{"formula": "NaAuBaTeSe", "sg": "P2", "xc": "PET-OMat-S (machine-learned potential)", "polycrystalline shear wave velocity [km s⁻¹]": 1.222, "Debye temperature from elastic constants [K]": 126.2}